Calculated properties

## Sr2CdCu (R3m)
DFT-HSE06 results
density of electronic states g(E) within roughly 0.2 eV on either side of the Fermi level: 0.608 states/eV per atom
average electron speed at the Fermi level: 5.731 10⁵ m/s

## CaBa3 (#225)
DFT-r2SCAN results
density of electronic states g(E) within roughly 0.2 eV on either side of the Fermi level: 1.599 states/eV per atom
free-carrier plasma energy averaged over all directions: 1.982 eV
ρ × λ (directional average): 30.69 10⁻¹⁶ Ω m²

## Pd5Ti3 (#123), biaxially strained by -0.8% in the (110) plane
HSE12s results
remark: doubtful: the k-mesh, or the interpolation on it, may be too coarse
density of electronic states g(E) within roughly 0.2 eV on either side of the Fermi level: 0.424 states/eV per atom

## Zr4Mo (I4/m)
HSEsol results
density of electronic states g(E) within roughly 0.2 eV on either side of the Fermi level: 0.953 states/eV per atom

## AgZnSr (#187), keeping the SrAuAg lattice
DFT (LDA) results
density of electronic states g(E) within roughly 0.2 eV on either side of the Fermi level: 0.598 states/eV per atom

## cadmium gallium telluride (#166)
TM results
density of electronic states g(E) within roughly 0.2 eV on either side of the Fermi level: 0.145 states/eV per atom

## InAuS4 (#12)
DFT-r2SCAN results
density of electronic states g(E) within roughly 0.2 eV on either side of the Fermi level: 0.334 states/eV per atom

## PdRhTi4 (#123), biaxially strained by -2% in the (001) plane
DFT-PBEsol results
density of electronic states g(E) within roughly 0.2 eV on either side of the Fermi level: 0.660 states/eV per atom
strain energy: 6.801 meV per atom
half-trace of the in-plane stress tensor (compression negative): -3.334 GPa